Calculated properties

According to PW91, VWTa2Ge2Si6 (space group I4mm) (remark: doubtful: it includes the strain energy of another functional's geometry) has an energy of mixing from WTaGeSi3 and VTaGeSi3 in the P4mm structure of -7.465 meV/atom.